DFT results

Task: estimate the DFT (PBEsol) result for Li2AgCu2Cl5 (space group C2/m).
Answer: mean distance from Ag to its 6 nearest neighbours 2.738 Å and mean distance from Li to its 6 nearest neighbours 2.633 Å

Q: What does DFT (PBEsol) give for LiAg2Cu2Cl5 (space group Cm)?
A: The mean distance from Ag to its 6 nearest neighbours is 2.700 Å and the mean distance from Li to its 6 nearest neighbours is 2.674 Å.